4H-SiC (P63mc), S on C's site next to Ti on Si's site, 4H polytype, charge +1, Cs but nearly C3v symmetry / HSE06 at r2SCAN's lattice / average S–Si bond length over 3 bonds to the defect S 2.174 Å